{"formula": "Si(100)-(2×1), with one F on each dimer atom", "case": "etch step (*Si)2(*SiF)SiF + HF(g) → (*Si)(*SiF)SiF2 + *SiH (HF breaking the Si-Si back bond; biaxially strained by -2%), 1.14 nm² cell", "xc": "HSE06-D3(BJ)//r²SCAN+rVV10 with a ωB97M-V cluster correction", "remark": "not checked against measurements", "pre-reaction adsorption energy (negative = favorable) [eV]": -0.34, "product energy minus the sum of the isolated reactant energies [eV]": -0.69}
{"formula": "noncrystalline SiO₂ surface with 4.1 OH per 100 Å²", "case": "etch step (*O)SiF3 + SF4(g) → *OSF3 + SiF4(g) (SF4 breaking the last Si-O back bond; once the site has reacted with 2 HF), scission of the 1.60 Å bond at the Si with starting bonds Si-F 1.56, 1.57, 1.57 Å and Si-O 1.60 Å, in-plane cell area 1.45 nm²", "xc": "r²SCAN+rVV10", "remark": "not checked against measurements; one patch of a glass that a learned potential made; one site of one small amorphous model; the surface is metastable, as it has a lower form", "pre-reaction adsorption energy (negative = favorable) [eV]": -0.49, "relative energy of the separated products (separated reactants = 0) [eV]": 0.31, "reaction energy E_rxn (separated reactants to separated products, best of the sites sampled) [eV]": -0.45, "reaction energy ΔE_r (free reactants to adsorbed products, desorption excluded) [eV]": -0.15}
{"formula": "bare monoclinic HfO2(-111)", "case": "etch step PF3(g) → F (on 1 Hf) + PF2 (on 2 Hf and 1 O) (PF3 breaking its P-F bond), 1.31 nm² cell", "xc": "RPBE//r²SCAN+rVV10", "remark": "not checked against measurements; the path starts from an adduct", "pre-reaction adsorption energy, negative for a bound state [eV]": 0.04}
{"formula": "H-covered Ge(110)", "case": "reaction SiCl4(g) + H* → SiCl3* + HCl(g) (exchange with a surface group; the two bonds swap partners) at a surface Ge atom, 1.36 nm² cell", "xc": "HSE06-D3(BJ)//r²SCAN+rVV10", "remark": "not checked against measurements", "adsorption energy prior to reaction, negative for binding [eV]": -0.42, "reaction energy after desorption of the gaseous product, relative to the separated reactants [eV]": 0.28}